Calculated properties

[r2SCAN on r2SCAN+rVV10 geometries] uncovered (110) face of molybdenum, C atom (in C10H14CuO4; bonded to O and 2 C, and to Mo of the surface; one of 2 alike) of the adsorbed product of the step Cu(acac)2 → Cu(acac)* + acac*, coverage 0.89 per nm² (remark: the product may have lower forms): ground-state Bader charge of C = 0.41 e, Bader charge on core-ionised C, counting the hole's positive charge = -0.60 e, change in adsorbate Bader electron population from the ground state to the core-hole state (overestimates electron transfer) = 0.86
[B2GP-PLYP-D3(BJ)//ωB97X-D3(BJ)] gas-phase dissociative electron attachment e⁻ + AlH2(OMe) → AlH(OMe) + H⁻ (remark: not checked against measurements): thermodynamic threshold energy at 0 K = 3.00 eV
[HSE06 ΔSCF on r2SCAN geometries] diamond cubic Si (Fd-3m), Sn on Si's site next to interstitial N, charge +1, atom: Sn with 5 Si at 2.55 to 3.22 Å, part of the defect (remark: such values missed their lab check, which had only other elements; one k-point can split like atoms by about 0.3 eV): Sn 3d core-level shift with respect to Sn_Si in the 0 charge state = 0.66 eV
[PBEsol (partly with r2SCAN force constants) + T-matrix and Boltzmann transport] β-Ga2O3, Zn on the Ga site (ZnGa), tetrahedral Ga site, charge -1, no free-carrier scattering, 1e20 defects/cm³ (remark: the same calculation in r2SCAN missed its lab check on dopants that give free carriers; the defect's scattering is probably a little low): average phonon-defect scattering rate at 1.5 THz due to force-constant changes only = 0.51 ns⁻¹, average phonon-defect scattering rate at 2 THz due to force-constant changes only = 2.4 ns⁻¹, average phonon-defect scattering rate at 3 THz due to force-constant changes only = 14 ns⁻¹, average phonon-defect scattering rate at 4 THz due to force-constant changes only = 26 ns⁻¹, average phonon-defect scattering rate at 6 THz due to force-constant changes only = 42 ns⁻¹
[rev-vdW-DF2] *TaBr5 + *AlI2 → *TaBr4 + *AlBrI2 on Al-terminated Al3Ta(110) (remark: close to its periodic image, so may depend on the cell's size): breaking Ta-Br bond distance at the TS = 3.12 Å, Br-Al bond length in the transition state (forming bond) = 3.06 Å, rigid-slab imaginary frequency at the first-order saddle point, given as a positive number = 60 cm⁻¹, net Bader charge on the adsorbate in the activated complex = -2.69 e, ΔZPE‡ (forward) = -0.01 eV
[r2SCAN+rVV10] wurtzite AlN with 25% Mg and 12.5% Ta on the cation sublattice, stress-free, one quasi-random Al30Mg12Ta6N48 cell: Al effective coordination number = 3.9, average bond length of Al = 1.897 Å, Ta effective coordination number = 3.9, average bond length of Ta = 1.947 Å, Mg effective coordination number = 3.9, average bond length of Mg = 2.042 Å
[r2SCAN+rVV10] layered hexagonal phase of AlN with a scandium cation fraction of 50%, constrained to stay flat, clamped to the wurtzite phase's (0001) plane at -2% biaxial strain, one quasi-random Al24Sc24N48 cell: mean Bader charge on Al atoms = 2.51 e, mean Bader charge on Sc atoms = 1.85 e, mean Bader charge on N atoms = -2.18 e
[r2SCAN] amorphous indium-zinc oxide (1:5 In:Zn), O atom (bonded to 3 Zn; to 4 Zn without the defect; 3.42 Å from the defect) at interstitial H (charge -1; as H on metal; nearest metals Zn at 1.7 Å, Zn at 1.9 Å, In at 2.5 Å, Zn at 2.6 Å and Zn at 2.7 Å) (remark: not checked against measurements; a learned potential made the glass; usually not the lowest form at this charge; without the cell's charged background, about 0.2 eV higher per unit of positive charge; with the core hole its sign may differ): O 1s binding energy shift without final-state effects, relative to the O average in the defect-free film = -0.78 eV, O 1s binding energy shift without final-state effects, relative to the same atom in the absence of the defect = -0.27 eV
[ωB97X-D3(BJ)] gaseous Ga(SiHCl2)F2: electric dipole moment = 2.75 D
[scalar-relativistic CCSD(T)] isolated system of one neutral scandium atom and one neutral platinum atom, lowest electronic state found, head-on collision, by centre-of-mass energy (remark: not checked against measurements; lacks spin-orbit coupling, which matters here): apsis of the collision at 1 eV = 1.657 Å, apsis of the collision at 3 eV = 1.604 Å, apsis of the collision at 10 eV = 1.482 Å, apsis of the collision at 30 eV = 1.308 Å, apsis of the collision at 100 eV = 1.074 Å
[r2SCAN on r2SCAN+rVV10 geometries] a-InGaZnO4 (6.9 OH/nm²), surface Zn atom (bonded to 4 O; 1.1 Å below the adsorbate-free surface's top heavy atom) beside intact adsorbed TiCl4, coverage 0.86 per nm² (remark: one small patch, and a learned potential made the glass; the surface is metastable, as it has a lower form; a bond of the surface opens): ground-state Bader charge of Zn = 1.32 e, Bader charge on core-ionised Zn, counting the hole's positive charge = 1.92 e
[rev-vdW-DF2] S-doped stepped Ir(211) (one dopant atom on the Ir site 0.7 Å below the surface), S relaxes off the site (remark: metastable, as the impurity lies lower away from the site): S height above the topmost atoms of the clean surface = 0.55 Å, distance of S from the ideal lattice position = 2.08 Å, shortest S–Ir distance = 2.24 Å, Bader charge on S = -0.18 e, maximum host-atom displacement Δr_max = 0.12 Å
[DLPNO-CCSD(T)/CBS//B3LYP-D4 plus ωB97M-V/SMD solvation with no outer waters and a literature proton hydration energy] aqueous hydrolysis step [TeOF5]⁻ + H2O → [TeOF5(OH)]²⁻ + H⁺ (remark: the same calculation in ωB97M-V/SMD missed its lab check; the method's mean absolute error on like measurements is 4.4 log units): pKa (25 °C) = 19.6
[r2SCAN+rVV10] a regular Ga-O bond near the interface of amorphous Al2O3 on amorphous InGa3Zn2O8, 1.3 Å into the amorphous Al2O3 from interface 1, total charge 0, reaction: among the atoms of Ga-O + H2, a step that breaks H-H and forms O-H and Al-H (remark: one path at one site in one model; a more direct path may be much lower; a higher saddle may be missing; not checked against measurements): apparent reaction barrier measured from the isolated neutral site and gaseous H2 = 2.40 eV
[r2SCAN] amorphous In-Ga-Zn oxide (In:Ga:Zn = 3:2:1), O atom (bonded to 2 Ga and 2 Zn; 3.66 Å from the defect) at interstitial H (charge +1; as a hydroxyl; nearest metals In at 2.4 Å, In at 2.6 Å, Ga at 2.6 Å, Ga at 2.6 Å and Zn at 2.7 Å) (remark: not checked against measurements; a learned potential made the glass; without the cell's charged background, about 0.2 eV higher per unit of positive charge; with the core hole its sign may differ): O 1s binding energy shift without final-state effects, relative to the O average in the defect-free film = 0.70 eV, O 1s binding energy shift without final-state effects, relative to the same atom in the absence of the defect = 0.27 eV
[ωB97M-V without VV10//ωB97X-D3(BJ)] gaseous HfCl3(SMe), name: trichloro(methanethiolato)hafnium (remark: not checked against measurements): electronic contribution to the mean static polarizability = 16.9 Å3